Calculated properties

formula  space group  case  method  remark  result
monoclinic ZrO2  P21/c  interstitial C, in its lowest form at each charge  r²SCAN  not checked against measurements  transition level above valence band (+4/+2) 1.60 eV; pressure coefficient of the transition level's height above the valence band (+4/+2) -41 meV/GPa; pressure coefficient of the transition level's depth below the conduction band (+4/+2) 41 meV/GPa
Se_S in free-standing monolayer 1T-SnS2  -  -  dielectric-dependent range-separated hybrid r2SCAN  the defect holds the carrier little better than the perfect sheet does; one charge is never the lowest in HSE06 (negative U); such values missed their lab check  transition level above valence band (+1/0) 0.37 eV; transition level below conduction band (+1/0) 3.22 eV; transition level relative to the vacuum level (+1/0) -7.66 eV
sapphire (Al2O3)  -  Si in an interstitial position  r2SCAN with HSE06 band edges  a lower state may be missing; the host's gap may be too narrow  transition level above valence band (+2/0) 6.08 eV; transition level below conduction band (+2/0) 2.03 eV; transition level above valence band (0/-2) 7.10 eV; transition level below conduction band (0/-2) 1.01 eV
zincblende SiGe  -  P at the Ge position neighboring O in an interstitial position, an ordered alloy, in its lowest form at each charge  DD-r2SCAN  not checked against measurements  transition level above valence band (+1/-1) 0.89 eV; pressure coefficient of the transition level's height above the valence band (+1/-1) -23 meV/GPa; pressure coefficient of the transition level's depth below the conduction band (+1/-1) 7 meV/GPa
alpha-AlF3  #167  W at the Al position  HSE  spin-orbit coupling matters here, and is left out; less sure for a partly filled d or f shell; the carriers may be the host's own; a charge may not be stable; the host's gap may be too narrow  transition level above valence band (+3/+2) 1.63 eV; transition level below conduction band (+3/+2) 8.91 eV
β-Si3N4  P63/m  interstitial Ti, net spin 3 μB at charge +1 and 2 μB at charge 0  r²SCAN  one charge is never the lowest (negative U); this method missed its lab check  transition level above valence band (+1/0) 4.28 eV; transition level below conduction band (+1/0) 0.70 eV
monoclinic HfO2  #14  Ta in an interstitial position, net spin 0 μB at charge +1 and 1 μB at charge 0  DD-r2SCAN  -  transition level above valence band (+1/0) 5.10 eV; transition level below conduction band (+1/0) 1.48 eV
cubic Sc2O3  #206  F at the O position neighboring an O vacancy, in its lowest form at each charge  HSE  its two charges lie on unlike sites or axes; not checked against measurements  transition level above valence band (0/-1) 5.45 eV; pressure coefficient of the transition level's height above the valence band (0/-1) 21 meV/GPa; pressure coefficient of the transition level's depth below the conduction band (0/-1) -13 meV/GPa
Sb_Se in free-standing monolayer 1T-PtSe2  -  -  r2SCAN+rVV10 with spin–orbit coupling  such values missed their lab check  transition level above valence band (+1/0) -0.13 eV; transition level below conduction band (+1/0) 1.52 eV; transition level relative to the vacuum level (+1/0) -5.88 eV; transition level above valence band (0/-1) 0.67 eV; transition level below conduction band (0/-1) 0.73 eV; transition level relative to the vacuum level (0/-1) -5.08 eV
cubic BAs  -  Li in an interstitial position  HSE06 + a hydrogenic model with r2SCAN's band mass  a lower state may be missing; this method missed its lab check  transition level above valence band (+1/0) 1.78 eV; transition level below conduction band (+1/0) 0.05 eV
B_In defect in a free-standing InSe monolayer  -  -  HSE  the defect holds the carrier little better than the perfect sheet does; a charge is only barely stable; such values missed their lab check  transition level above valence band (+2/+1) -0.07 eV; transition level below conduction band (+2/+1) 2.33 eV; transition level relative to the vacuum level (+2/+1) -6.50 eV
S_O defect in a free-standing SnO monolayer  -  -  r2SCAN+rVV10 with spin–orbit coupling  the same atoms are lower as another defect; such values missed their lab check  transition level above valence band (+2/+1) -0.76 eV; transition level below conduction band (+2/+1) 4.17 eV; transition level relative to the vacuum level (+2/+1) -6.62 eV
3C-SiC  F-43m  Fe on Si's site  HSE  less sure for a partly filled d or f shell; this method missed its lab check  transition level above valence band (+1/0) 0.58 eV; transition level below conduction band (+1/0) 1.65 eV; transition level above valence band (0/-1) 1.01 eV; transition level below conduction band (0/-1) 1.22 eV
2H-WS2  -  Rh at the W position  HSE  less sure for a partly filled d or f shell; a charge may not be stable; a lower state may be missing  transition level above valence band (-1/-2) 1.55 eV; transition level below conduction band (-1/-2) 0.04 eV
hexagonal MoTe2  -  Al in an interstitial position  r2SCAN+rVV10 with HSE06 band edges  a lower state may be missing; a charge may not be stable  transition level above valence band (+2/+1) 0.19 eV; transition level below conduction band (+2/+1) 1.00 eV
Si2ON2  Cmc21  Pd on Si's site  DD-RSH-CAM  less sure for a partly filled d or f shell; the host's gap may be too wide  transition level above valence band (+1/0) 1.46 eV; transition level below conduction band (+1/0) 6.65 eV; transition level above valence band (0/-1) 2.47 eV; transition level below conduction band (0/-1) 5.64 eV; transition level above valence band (-1/-2) 4.29 eV; transition level below conduction band (-1/-2) 3.82 eV